DFT results

α-alumina (R-3c, rhombohedral), Ru replacing Al, charge +1, spin 1, about C1 symmetry, nucleus: O with 3 Al at 1.85 to 2.00 Å and 1 Ru at 1.96 Å, 1.96 Å from the atom with the most spin by HSE06 hybrid DFT → net p spin on the atom (in its PAW sphere) 0.044 electrons